[rev-vdW-DF2] reaction TaCp(CO)* → Ta(Cp)* + CO* on N-terminated ε-TaN(10-11) (remark: an earlier saddle may be higher): TS Ta···O distance (bond cleavage) = 2.86 Å, imaginary frequency of the transition state (magnitude, rigid slab) = 117 1/cm, net QTAIM charge on the adsorbate in the transition state = 0.09 e, ΔE_ZPE‡ for the forward reaction = -0.06 eV